Simulation summary

AgInSn2 intermetallic in P4/mmm, tetragonal, (110) face, 4.7 Å film | optB88-vdW | work function 4.51 eV
ordered CaMg0.5Zn1.5 in P6_3/mmc, hexagonal, point defect Ag_Mg, 1 in 6 | GGA-PBEsol | density of states within about 0.4 eV of the Fermi level 0.539 states/eV per atom
SrIn2P2 (strontium indium phosphide) in R-3m, rhombohedral, (11-20) face, 6.1 Å film | HSEsol | electron affinity 3.61 eV
BaLa2Pt intermetallic in R-3m, rhombohedral, (11-20) face, 4.2 Å film | HSE06 hybrid DFT (remark: doubtful: it includes the strain energy of another functional's geometry) | surface energy 0.65 J/m2